Computed values

Compound, Case, Functional, Remark, Transition level above valence band of 4H-SiC (+1/0) [eV]
regular C-C bond with an added F atom near the SiO2/polar-face 4H-SiC interface (model 4), "1.1 Å from the SiO2/4H-SiC(0001) Si-face interface (interface 1), on the 4H-SiC side", r2SCAN, one site in one model; a metastable level in HSE06; the passivant doesn't stay bonded at the defect; the defect moves or rebonds away from this site; the same calculation in HSE06 missed its lab check, 1.18